Calculated properties

r²SCAN gives a Ge dangling bond (backed by three O) near the interface of GeO2 on Ge(001) (3.7 Å into the amorphous GeO2 from interface 2, total charge 0, reaction: Ge-H + NH3 → Ge-NH2 + H2) (remark: one path at one site in one model; the bonds that change differ from those named; more than one step, with one saddle converged; not checked against measurements) a transition-state energy ETS referenced to the isolated neutral passivated dangling bond and NH3(g) of 1.34 eV.